Relaxed structures from a DFT study of F on O's site next to Zn on Al's site in Al2O3 (R-3c)

They can include metastable forms and reference structures, such as a clean host or a free molecule. Learned potentials proposed many of the starting structures, and made any amorphous part.

A periodic cell (Al75FO113Zn, charge +1, net moment 1 μB), relaxed in HSE06:
190
Lattice="4.7529 10.9763 -4.3267 7.1293 -9.6043 -4.3267 -11.8822 -1.372 -4.3267" pbc="T T T"
O -0.727 -1.476 -11.898
O 1.65 0.111 -11.896
O -0.924 1.383 -11.903
Al 0.002 0.002 -11.056
Al -0.011 -2.735 -10.572
Al -2.379 1.375 -10.57
Al 2.377 1.368 -10.569
O -1.657 -5.375 -9.735
O -3.834 -4.118 -9.736
O 0.884 -4.093 -9.726
O -1.659 -2.852 -9.737
O 3.122 -2.875 -9.717
O -4.025 -1.255 -9.74
O 0.731 -1.258 -9.734
O 5.49 -1.235 -9.743
O -1.456 0.002 -9.742
O 3.301 -0.003 -9.733
O -4.027 1.267 -9.735
O 0.728 1.26 -9.738
O 5.485 1.273 -9.739
O -1.653 2.858 -9.732
O 3.098 2.854 -9.73
O -3.833 4.117 -9.731
O 0.913 4.116 -9.73
O -1.65 5.376 -9.731
Al -4.743 -5.487 -8.885
Al -0.009 -5.482 -8.9
Al -2.376 -1.369 -8.898
Al 2.38 -1.385 -8.894
Al 7.136 -1.336 -8.901
Al -4.763 2.75 -8.897
Al -0.003 2.739 -8.894
Al 4.74 2.737 -8.886
Al -2.37 6.867 -8.899
Al -4.741 -8.223 -8.375
Al -2.38 -4.113 -8.413
Al 2.382 -4.135 -8.407
Al -4.754 0 -8.417
Al 0.008 -0.007 -8.418
Al 4.753 -0.003 -8.416
Al 9.513 0.007 -8.414
Al -2.382 4.119 -8.41
Al 2.374 4.115 -8.411
Al -4.753 8.229 -8.409
O -0.924 -9.602 -7.571
O -3.102 -8.346 -7.564
O -5.485 -6.749 -7.57
O -0.735 -6.746 -7.569
O -3.301 -5.491 -7.572
O 1.445 -5.494 -7.558
O -5.483 -4.232 -7.574
O -0.735 -4.227 -7.566
O -3.108 -2.631 -7.575
O 1.66 -2.645 -7.566
O 6.413 -2.642 -7.575
O -5.675 -1.372 -7.581
O -0.919 -1.376 -7.579
O 3.842 -1.388 -7.575
O 8.585 -1.361 -7.573
O -3.105 -0.11 -7.574
O 1.657 -0.121 -7.574
O 6.402 -0.111 -7.575
O -5.486 1.479 -7.57
O -0.719 1.477 -7.585
O 4.029 1.48 -7.572
O 8.775 1.496 -7.582
O 1.457 2.744 -7.565
O 6.215 2.744 -7.579
O -3.298 2.75 -7.555
O -5.5 4 -7.595
O -0.734 4.004 -7.555
O 4.021 4.001 -7.568
O 8.779 4.011 -7.579
O -7.865 5.605 -7.576
O 1.651 5.605 -7.577
O -5.676 6.862 -7.567
O -0.915 6.882 -7.604
O -3.103 8.126 -7.57
O 4.035 -4.295 -7.51
O -3.101 5.594 -7.547
Al -2.366 1.364 -6.753
Al 0.006 5.515 -6.774
Al -7.132 -6.854 -6.72
Al -2.38 -6.862 -6.725
Al 2.253 -6.87 -6.679
Al -4.758 -2.742 -6.739
Al 0.004 -2.742 -6.734
Al 4.765 -2.749 -6.732
Al 9.507 -2.736 -6.728
Al -7.144 1.365 -6.734
Al 2.383 1.361 -6.733
Al 7.129 1.372 -6.73
Al -4.782 5.482 -6.73
Al 4.745 5.485 -6.723
Al -2.376 9.616 -6.733
Al 2.372 -9.613 -6.271
Al -7.131 -1.371 -6.255
Al -2.377 -1.387 -6.258
Al 2.386 -1.382 -6.252
Al -4.792 2.724 -6.265
Al 0.027 2.736 -6.254
Al -2.373 6.896 -6.264
Al 2.401 6.877 -6.259
Al -4.753 -5.484 -6.245
Al -0.032 -5.47 -6.246
Al 4.661 -5.451 -6.157
Al 7.135 -1.37 -6.25
Al -9.501 2.749 -6.247
Al 4.749 2.742 -6.246
Al 7.123 6.862 -6.235
O 3.118 -8.103 -5.443
O 0.892 -6.856 -5.392
O 5.663 -6.835 -5.444
O -1.661 -5.6 -5.405
O 3.051 -5.602 -5.371
O 7.859 -5.615 -5.403
O -8.775 -4.007 -5.402
O -4.024 -3.998 -5.417
O 0.719 -4.005 -5.402
O 5.496 -4.019 -5.414
O 3.305 -2.755 -5.405
O -6.209 -2.738 -5.42
O -1.454 -2.748 -5.411
O -8.778 -1.487 -5.408
O -4.028 -1.476 -5.417
O 0.738 -1.492 -5.41
O 5.485 -1.494 -5.412
O -6.406 0.113 -5.413
O -1.635 0.075 -5.413
O 3.113 0.103 -5.413
O -8.6 1.364 -5.409
O -3.824 1.387 -5.392
O 0.937 1.361 -5.41
O 5.675 1.372 -5.413
O -1.589 2.528 -5.396
O -6.432 2.623 -5.413
O 3.103 2.628 -5.406
O -4.198 4.217 -5.422
O 0.724 4.238 -5.392
O 5.474 4.223 -5.413
O 3.295 5.488 -5.41
O -1.345 5.622 -5.438
O 0.777 6.801 -5.42
O 5.473 6.751 -5.406
O 3.113 8.361 -5.413
O 0.927 9.625 -5.415
Zn -2.4 4.168 -4.879
Al 4.764 -8.228 -4.56
Al -2.382 -4.111 -4.571
Al -9.5 -0.011 -4.556
Al -4.759 0.005 -4.578
Al 0.024 -0.014 -4.574
Al 4.758 -0.004 -4.572
Al 2.383 4.11 -4.567
Al 4.753 8.232 -4.561
Al 2.354 -4.095 -4.543
Al 0.074 5.585 -4.171
Al -4.747 -2.729 -4.103
Al -0.007 -2.745 -4.088
Al 4.751 -2.741 -4.08
Al -2.334 1.309 -4.14
Al -7.146 1.375 -4.095
Al 2.383 1.364 -4.092
Al 4.741 5.492 -4.09
Al 2.363 -6.84 -4.045
O -3.098 -2.845 -3.257
O -5.479 -1.25 -3.253
O -3.293 0.004 -3.256
O 1.638 -5.368 -3.226
O -0.922 -4.115 -3.244
O 3.83 -4.116 -3.244
O 1.645 -2.852 -3.241
O -0.724 -1.257 -3.245
O 4.025 -1.261 -3.247
O 1.457 -0.002 -3.242
O -5.498 1.263 -3.245
O -0.72 1.267 -3.236
O 4.024 1.257 -3.248
O 1.644 2.847 -3.239
F -0.77 4.123 -3.19
O 3.821 4.114 -3.247
O 1.646 5.382 -3.247
O -3.113 2.746 -3.085
Al -2.376 -1.369 -2.406
Al 2.382 -1.373 -2.399
Al 0.063 2.667 -2.331
Al 0.001 -0.029 -1.921
O 0.926 -1.378 -1.078
O -1.647 -0.1 -1.084
O 0.721 1.463 -1.06

A periodic cell (Al75FO113Zn), relaxed in HSE06:
190
Lattice="4.7529 10.9763 -4.3267 7.1293 -9.6043 -4.3267 -11.8822 -1.372 -4.3267" pbc="T T T"
O -0.726 -1.476 -11.898
O 1.653 0.11 -11.895
O -0.923 1.378 -11.899
Al 0.002 0.004 -11.056
Al -0.014 -2.732 -10.573
Al -2.38 1.372 -10.576
Al 2.378 1.37 -10.57
O -1.654 -5.373 -9.737
O -3.835 -4.12 -9.737
O 0.875 -4.083 -9.73
O 3.114 -2.86 -9.726
O -1.663 -2.85 -9.738
O -4.027 -1.257 -9.735
O 0.729 -1.255 -9.735
O 5.488 -1.24 -9.739
O -1.456 0 -9.74
O 3.299 -0.001 -9.733
O -4.028 1.265 -9.733
O 0.73 1.262 -9.741
O 5.479 1.267 -9.736
O -1.653 2.856 -9.734
O 3.101 2.854 -9.733
O -3.833 4.117 -9.732
O 0.917 4.115 -9.732
O -1.649 5.376 -9.733
Al -4.755 -5.493 -8.895
Al 0.001 -5.476 -8.897
Al -2.378 -1.368 -8.892
Al 2.379 -1.381 -8.89
Al 7.135 -1.338 -8.899
Al -4.763 2.75 -8.895
Al -0.005 2.738 -8.894
Al 4.749 2.744 -8.893
Al -2.37 6.863 -8.894
Al -4.752 -8.226 -8.38
Al -2.38 -4.115 -8.413
Al 2.395 -4.129 -8.403
Al -4.752 0.002 -8.413
Al 0.005 -0.007 -8.417
Al 4.75 0.001 -8.415
Al 9.512 0.01 -8.415
Al -2.383 4.115 -8.407
Al 2.376 4.115 -8.416
Al -4.75 8.229 -8.41
O -0.92 -9.602 -7.571
O -3.103 -8.345 -7.565
O -5.483 -6.748 -7.565
O -0.733 -6.748 -7.574
O -3.301 -5.491 -7.574
O 1.448 -5.49 -7.563
O -5.484 -4.232 -7.577
O -0.735 -4.229 -7.567
O -3.108 -2.633 -7.574
O 1.654 -2.636 -7.567
O 6.417 -2.634 -7.575
O -5.674 -1.372 -7.577
O -0.92 -1.377 -7.578
O 3.838 -1.372 -7.569
O 8.587 -1.361 -7.572
O -3.104 -0.111 -7.572
O 1.653 -0.117 -7.573
O 6.402 -0.109 -7.573
O -5.489 1.481 -7.573
O -0.717 1.474 -7.592
O 4.025 1.483 -7.572
O 8.779 1.489 -7.57
O -3.299 2.747 -7.558
O 1.459 2.744 -7.567
O 6.203 2.743 -7.566
O -5.505 4.002 -7.605
O -0.73 4.004 -7.565
O 4.02 4.003 -7.573
O 8.779 4.009 -7.574
O -7.867 5.606 -7.581
O -3.102 5.597 -7.554
O 1.651 5.605 -7.579
O -5.678 6.864 -7.573
O -0.914 6.879 -7.6
O -3.101 8.125 -7.57
O 4.023 -4.218 -7.508
Al 0.002 5.508 -6.768
Al -7.134 -6.859 -6.724
Al -2.375 -6.859 -6.729
Al 2.367 -6.871 -6.728
Al -4.756 -2.745 -6.737
Al 0.002 -2.746 -6.734
Al 4.758 -2.747 -6.73
Al 9.506 -2.737 -6.73
Al -7.14 1.367 -6.731
Al -2.36 1.362 -6.721
Al 2.381 1.363 -6.731
Al 7.129 1.374 -6.729
Al -4.786 5.483 -6.731
Al 4.751 5.484 -6.732
Al -2.371 9.613 -6.731
Al 2.377 -9.596 -6.252
Al -0.001 -5.489 -6.251
Al -7.127 -1.371 -6.251
Al 7.134 -1.371 -6.25
Al -4.785 2.731 -6.263
Al 0.021 2.734 -6.255
Al 4.751 2.741 -6.251
Al -2.374 6.882 -6.253
Al 2.4 6.878 -6.262
Al -4.754 -5.488 -6.249
Al 4.653 -5.49 -6.241
Al -2.377 -1.379 -6.249
Al 2.38 -1.379 -6.247
Al -9.497 2.75 -6.248
Al 7.125 6.86 -6.243
O 3.092 -8.124 -5.389
O 0.91 -6.864 -5.406
O 5.688 -6.837 -5.425
O -1.651 -5.602 -5.41
O 3.066 -5.601 -5.377
O 7.87 -5.614 -5.4
O -8.775 -4.007 -5.404
O -4.023 -4.002 -5.418
O 0.724 -4.004 -5.404
O 5.488 -4.033 -5.425
O -6.208 -2.741 -5.417
O -1.454 -2.749 -5.411
O 3.298 -2.74 -5.387
O -8.774 -1.487 -5.406
O -4.029 -1.48 -5.413
O 0.73 -1.486 -5.407
O 5.486 -1.494 -5.41
O -6.401 0.112 -5.41
O -1.65 0.078 -5.402
O 3.112 0.106 -5.409
O -8.595 1.364 -5.409
O -3.832 1.388 -5.401
O 0.939 1.361 -5.41
O 5.673 1.369 -5.409
O -1.575 2.52 -5.421
O -6.43 2.626 -5.415
O 3.104 2.629 -5.406
O -4.211 4.241 -5.45
O 0.729 4.237 -5.397
O 5.472 4.224 -5.415
O 3.295 5.488 -5.413
O -1.352 5.602 -5.432
O 0.775 6.798 -5.421
O 5.473 6.752 -5.412
O 3.113 8.36 -5.414
O 0.927 9.62 -5.411
Zn -2.435 4.13 -4.822
Al 4.752 -8.221 -4.573
Al -2.377 -4.115 -4.576
Al 2.363 -4.107 -4.552
Al -9.496 -0.008 -4.554
Al -4.746 0.01 -4.568
Al -0.004 0 -4.573
Al 4.758 -0.006 -4.568
Al 2.381 4.111 -4.568
Al 4.753 8.232 -4.564
Al 0.061 5.581 -4.173
Al 2.366 -6.861 -4.078
Al -4.748 -2.729 -4.099
Al -0.002 -2.742 -4.09
Al 4.748 -2.748 -4.087
Al -7.133 1.377 -4.09
Al -2.371 1.405 -4.073
Al 2.38 1.362 -4.091
Al 4.74 5.491 -4.096
O -3.097 -2.846 -3.257
O 1.646 5.384 -3.252
O 1.643 -5.376 -3.235
O -0.92 -4.116 -3.247
O 3.831 -4.117 -3.241
O 1.645 -2.855 -3.239
O -5.477 -1.253 -3.248
O -0.725 -1.258 -3.242
O 4.029 -1.262 -3.243
O -3.296 0.009 -3.245
O 1.459 -0.004 -3.241
O -5.486 1.262 -3.247
O -0.71 1.269 -3.231
O 4.024 1.257 -3.246
O -3.086 2.828 -3.159
O 1.647 2.847 -3.237
F -0.748 4.135 -3.183
O 3.821 4.115 -3.248
Al -2.38 -1.362 -2.41
Al 2.383 -1.374 -2.401
Al 0.064 2.666 -2.322
Al 0.001 -0.027 -1.923
O 0.927 -1.377 -1.078
O -1.646 -0.101 -1.082
O 0.732 1.458 -1.059

A periodic cell (Al75FO113Zn, charge -2), relaxed in HSE06:
190
Lattice="4.7529 10.9763 -4.3267 7.1293 -9.6043 -4.3267 -11.8822 -1.372 -4.3267" pbc="T T T"
O -0.724 -1.494 -11.891
O 1.641 0.097 -11.902
O -0.907 1.359 -11.894
Al -0.002 -0.004 -11.054
Al 0.01 -2.742 -10.572
Al -2.377 1.371 -10.574
Al 2.374 1.369 -10.579
O -1.62 -5.382 -9.723
O -3.814 -4.119 -9.734
O 0.94 -4.099 -9.734
O -1.632 -2.861 -9.72
O 3.109 -2.831 -9.74
O -4.02 -1.269 -9.725
O 5.482 -1.262 -9.731
O 0.726 -1.241 -9.748
O -1.453 -0.001 -9.72
O 3.299 0.006 -9.74
O -4.025 1.247 -9.728
O 0.726 1.263 -9.735
O 5.47 1.261 -9.735
O 3.086 2.849 -9.723
O -1.645 2.851 -9.723
O -3.833 4.114 -9.727
O 0.907 4.112 -9.737
O -1.645 5.369 -9.726
Al -4.754 -5.487 -8.902
Al 0.068 -5.541 -8.876
Al -2.372 -1.379 -8.885
Al 7.136 -1.36 -8.899
Al 2.374 -1.336 -8.898
Al -4.752 2.737 -8.909
Al -0.004 2.742 -8.892
Al 4.758 2.766 -8.894
Al -2.383 6.85 -8.898
Al -4.764 -8.238 -8.418
Al -2.343 -4.137 -8.402
Al 2.404 -4.047 -8.398
Al -4.751 -0.01 -8.427
Al -0.002 0.003 -8.409
Al 4.761 0.014 -8.417
Al 9.508 0 -8.409
Al -2.377 4.112 -8.422
Al 2.372 4.122 -8.411
Al -4.751 8.222 -8.414
O -0.951 -9.634 -7.58
O -3.126 -8.361 -7.567
O -5.486 -6.75 -7.574
O -0.801 -6.801 -7.581
O -3.302 -5.489 -7.569
O -5.478 -4.229 -7.578
O 4.137 -4.179 -7.646
O -3.097 -2.645 -7.573
O 6.429 -2.615 -7.573
O 1.611 -2.498 -7.62
O -5.673 -1.385 -7.586
O -0.928 -1.367 -7.562
O 3.843 -1.352 -7.57
O 8.6 -1.374 -7.563
O -3.109 -0.114 -7.565
O 1.651 -0.058 -7.579
O 6.412 -0.105 -7.575
O -5.478 1.469 -7.597
O -0.729 1.482 -7.571
O 4.023 1.488 -7.572
O -3.299 2.735 -7.58
O 6.199 2.75 -7.566
O 1.448 2.754 -7.569
O -5.482 4.001 -7.574
O -0.728 4.003 -7.572
O -7.85 5.594 -7.564
O -3.103 5.601 -7.577
O 1.636 5.6 -7.57
O -5.67 6.857 -7.57
O -0.923 6.85 -7.576
O -3.102 8.118 -7.571
Zn 2.089 -6.6 -7.526
O -0.687 -4.24 -7.536
O 8.806 1.447 -7.525
O 3.996 4.007 -7.543
O 8.796 3.964 -7.522
Al -7.152 -6.869 -6.751
F 2.02 -4.576 -6.755
Al -7.129 1.343 -6.756
Al -2.401 -6.874 -6.725
Al -4.752 -2.752 -6.737
Al -0.003 -2.731 -6.691
Al 4.776 -2.741 -6.734
Al 9.519 -2.748 -6.718
Al -2.377 1.376 -6.721
Al 2.382 1.392 -6.731
Al 7.135 1.39 -6.749
Al -4.747 5.484 -6.725
Al -0.001 5.486 -6.728
Al 4.766 5.486 -6.741
Al -2.357 9.606 -6.735
Al -4.766 -5.492 -6.255
Al -7.138 -1.398 -6.267
Al 2.372 -1.354 -6.263
Al 7.144 -1.37 -6.252
Al -4.758 2.742 -6.272
Al 0.002 2.748 -6.252
Al 4.763 2.747 -6.263
Al -2.37 6.863 -6.252
Al 7.13 6.857 -6.278
Al 2.381 -9.505 -6.24
Al -0.005 -5.509 -6.209
Al 4.7 -5.528 -6.233
Al -2.391 -1.363 -6.246
Al -9.493 2.74 -6.242
Al 2.38 6.859 -6.242
O -6.44 2.569 -5.495
O -3.988 4.241 -5.45
O 5.701 -6.877 -5.409
O -1.68 -5.601 -5.401
O 7.872 -5.601 -5.4
O -8.789 -4.003 -5.395
O -4.032 -4.01 -5.409
O 5.495 -3.995 -5.418
O -6.217 -2.766 -5.425
O -1.498 -2.713 -5.393
O 3.296 -2.722 -5.408
O -8.787 -1.496 -5.416
O -4.04 -1.49 -5.419
O 0.72 -1.461 -5.404
O 5.49 -1.48 -5.414
O -6.425 0.068 -5.45
O -1.659 0.12 -5.405
O 3.1 0.117 -5.413
O -8.606 1.341 -5.42
O -3.85 1.375 -5.404
O 0.919 1.379 -5.404
O 5.673 1.365 -5.416
O -1.637 2.633 -5.43
O 3.106 2.63 -5.41
O 0.742 4.23 -5.413
O 5.478 4.226 -5.404
O -1.427 5.493 -5.429
O 3.296 5.488 -5.395
O 5.48 6.749 -5.401
O 0.737 6.753 -5.403
O 3.102 8.342 -5.397
O 0.919 9.608 -5.411
O 3.138 -8.199 -5.304
O 0.859 -6.821 -5.338
O 0.579 -3.965 -5.265
O 3.291 -5.577 -5.161
Al -2.383 -4.109 -4.56
Al 2.352 -4.14 -4.628
Al -9.524 -0.02 -4.568
Al -4.79 -0.029 -4.562
Al -0.012 0.009 -4.563
Al 4.752 -0.005 -4.579
Al -2.34 4.126 -4.562
Al 2.382 4.112 -4.563
Al 4.753 8.228 -4.563
Al 4.747 -8.237 -4.549
Al 2.402 -6.867 -4.235
Al -4.759 -2.76 -4.089
Al 4.742 -2.759 -4.09
Al -7.173 1.334 -4.102
Al -2.392 1.388 -4.07
Al 2.369 1.368 -4.092
Al 0.015 5.496 -4.08
Al 4.753 5.483 -4.092
Al -0.021 -2.736 -4.04
O -5.483 -1.317 -3.254
O 4.021 -1.259 -3.252
O -5.563 1.103 -3.294
O 4.017 1.247 -3.266
O -3.031 2.898 -3.283
O -0.869 4.122 -3.252
O 3.827 4.103 -3.256
O 1.648 -5.368 -3.233
O -0.954 -4.11 -3.204
O 3.847 -4.066 -3.178
O -3.115 -2.856 -3.24
O 1.641 -2.837 -3.23
O -0.745 -1.253 -3.232
O -3.303 0.005 -3.248
O 1.45 -0.001 -3.245
O -0.727 1.258 -3.247
O 1.652 2.851 -3.246
O 1.663 5.378 -3.237
Al -2.407 -1.363 -2.391
Al 2.37 -1.377 -2.403
Al -0.002 2.749 -2.404
Al -0.01 -0.002 -1.92
O 0.913 -1.373 -1.077
O -1.641 -0.12 -1.068
O 0.729 1.473 -1.086

A periodic cell (Al75FO113Zn, charge +1, net moment 1 μB), relaxed in DD-r2SCAN (32.2% exact exchange):
190
Lattice="4.7188 10.8976 -4.2966 7.0782 -9.5354 -4.2966 -11.797 -1.3622 -4.2966" pbc="T T T"
O -0.72 -1.467 -11.815
O 1.638 0.108 -11.814
O -0.917 1.372 -11.823
Al 0.002 0.001 -10.98
Al -0.008 -2.719 -10.498
Al -2.361 1.362 -10.498
Al 2.361 1.356 -10.496
O -1.643 -5.339 -9.666
O -3.805 -4.09 -9.667
O 0.881 -4.067 -9.657
O -1.644 -2.833 -9.669
O 0.729 -1.253 -9.667
O -3.995 -1.249 -9.67
O 5.454 -1.226 -9.675
O -1.444 -0.001 -9.675
O 3.277 -0.006 -9.665
O 0.724 1.25 -9.672
O -3.996 1.257 -9.665
O 5.445 1.263 -9.669
O -1.639 2.835 -9.664
O 3.075 2.831 -9.661
O -3.804 4.086 -9.662
O 0.906 4.084 -9.662
O -1.637 5.337 -9.663
O 3.104 -2.858 -9.649
Al -4.707 -5.448 -8.821
Al -0.006 -5.446 -8.835
Al -2.358 -1.361 -8.836
Al 2.365 -1.379 -8.831
Al 7.088 -1.328 -8.837
Al -4.727 2.728 -8.832
Al -0.002 2.716 -8.832
Al 4.703 2.715 -8.819
Al -2.35 6.817 -8.836
Al -2.36 -4.085 -8.355
Al -4.719 -0.003 -8.358
Al 0.011 -0.011 -8.361
Al 4.72 -0.004 -8.358
Al 9.446 0.006 -8.354
Al -2.362 4.088 -8.354
Al 2.357 4.085 -8.352
Al -4.717 8.168 -8.351
Al -4.708 -8.167 -8.321
Al 2.373 -4.111 -8.343
O -0.906 6.833 -7.553
O -0.917 -9.535 -7.518
O -3.081 -8.287 -7.512
O -5.446 -6.703 -7.519
O -0.73 -6.701 -7.515
O -3.276 -5.454 -7.519
O 1.439 -5.46 -7.501
O 4.015 -4.267 -7.461
O -5.443 -4.202 -7.52
O -0.727 -4.199 -7.513
O -3.084 -2.615 -7.522
O 1.651 -2.631 -7.513
O 6.369 -2.624 -7.52
O -5.633 -1.364 -7.526
O -0.909 -1.37 -7.527
O 3.817 -1.379 -7.523
O 8.526 -1.353 -7.518
O -3.08 -0.111 -7.522
O 1.646 -0.123 -7.521
O 6.357 -0.111 -7.521
O -5.445 1.466 -7.515
O -0.711 1.463 -7.534
O 3.999 1.466 -7.518
O 8.713 1.482 -7.526
O -3.271 2.729 -7.502
O 1.448 2.722 -7.512
O 6.167 2.722 -7.519
O -5.458 3.969 -7.539
O -0.729 3.975 -7.499
O 3.991 3.97 -7.513
O 8.717 3.982 -7.524
O -3.076 5.55 -7.491
O -7.807 5.562 -7.522
O 1.641 5.563 -7.523
O -5.632 6.811 -7.513
O -3.079 8.067 -7.516
Al -7.08 -6.807 -6.673
Al -2.363 -6.815 -6.677
Al -4.723 -2.724 -6.69
Al 0.007 -2.725 -6.686
Al 4.73 -2.731 -6.687
Al 9.44 -2.718 -6.679
Al 2.366 1.348 -6.685
Al -7.092 1.354 -6.685
Al -2.345 1.352 -6.71
Al 7.079 1.36 -6.681
Al -4.746 5.439 -6.678
Al 4.713 5.443 -6.675
Al 0.01 5.477 -6.724
Al -2.356 9.548 -6.684
Al 2.228 -6.829 -6.615
Al 2.357 -9.542 -6.219
Al -4.718 -5.446 -6.201
Al -0.033 -5.432 -6.201
Al -7.079 -1.363 -6.211
Al -2.359 -1.382 -6.217
Al 2.372 -1.375 -6.209
Al 7.084 -1.362 -6.206
Al -9.433 2.728 -6.204
Al -4.756 2.7 -6.22
Al 0.028 2.713 -6.211
Al 4.717 2.72 -6.201
Al -2.353 6.849 -6.221
Al 2.388 6.827 -6.215
Al 7.073 6.811 -6.192
Al 4.632 -5.399 -6.115
O 3.086 -8.046 -5.395
O 5.612 -6.787 -5.418
O -1.65 -5.561 -5.367
O 7.799 -5.575 -5.368
O -8.71 -3.981 -5.363
O -3.993 -3.972 -5.379
O 0.716 -3.98 -5.363
O 5.461 -3.988 -5.374
O -6.164 -2.719 -5.381
O -1.442 -2.731 -5.373
O 3.282 -2.738 -5.366
O -8.714 -1.477 -5.369
O -3.996 -1.466 -5.378
O 0.736 -1.485 -5.372
O 5.446 -1.483 -5.374
O -6.359 0.11 -5.373
O -1.618 0.066 -5.378
O 3.092 0.099 -5.374
O 0.931 1.348 -5.373
O -8.539 1.352 -5.371
O -3.794 1.372 -5.353
O 5.634 1.36 -5.373
O -1.575 2.504 -5.362
O -6.384 2.602 -5.374
O 3.082 2.607 -5.367
O -4.163 4.177 -5.377
O 0.719 4.205 -5.354
O 5.436 4.191 -5.373
O 3.272 5.447 -5.371
O -1.326 5.594 -5.401
O 5.436 6.701 -5.367
O 0.778 6.752 -5.379
O 3.094 8.299 -5.374
O 0.922 9.554 -5.375
O 0.879 -6.807 -5.348
O 3.032 -5.564 -5.337
Zn -2.368 4.147 -4.884
Al 4.721 -8.171 -4.53
Al -2.364 -4.083 -4.537
Al 2.339 -4.07 -4.51
Al -9.433 -0.013 -4.524
Al -4.725 0.003 -4.541
Al 0.029 -0.019 -4.542
Al 4.725 -0.006 -4.538
Al 2.366 4.079 -4.534
Al 4.721 8.171 -4.527
Al -4.711 -2.71 -4.074
Al -0.005 -2.728 -4.059
Al 4.718 -2.721 -4.052
Al -2.309 1.283 -4.127
Al -7.095 1.363 -4.066
Al 2.368 1.353 -4.063
Al 0.073 5.543 -4.14
Al 4.709 5.45 -4.061
Al 2.348 -6.801 -4.015
O 1.629 -5.334 -3.203
O -0.912 -4.088 -3.22
O 3.805 -4.089 -3.222
O -3.074 -2.825 -3.234
O 1.634 -2.834 -3.217
O -0.718 -1.25 -3.222
O 3.996 -1.254 -3.223
O -5.437 -1.242 -3.228
O -3.266 0.006 -3.231
O 1.449 -0.003 -3.219
O 3.995 1.247 -3.224
O -5.459 1.253 -3.22
O -0.716 1.256 -3.217
O 1.631 2.825 -3.217
F -0.77 4.09 -3.176
O 3.795 4.082 -3.223
O 1.634 5.342 -3.223
O -3.091 2.716 -3.069
Al -2.358 -1.361 -2.387
Al 2.366 -1.365 -2.381
Al 0.058 2.648 -2.32
Al 0.001 -0.03 -1.908
O 0.92 -1.37 -1.07
O -1.635 -0.099 -1.076
O 0.714 1.453 -1.055
